{"compound": "argutite (germanium dioxide)", "system": "Zn replacing Ge, charge +1, spin 3/2, about C2h symmetry, nucleus: Ge with 6 O at 1.82 to 1.93 Å, 1.93 Å from the atom with the most spin, mean of 2 alike", "method": "PBEsol on HSE06 geometries", "remark": "another electronic state than HSE06's; not a gapped ground state in this method", "e²qQ/h of ⁷³Ge [MHz]": 16.5, "site spin magnetisation (Voronoi-cell integration) [electrons]": -0.005}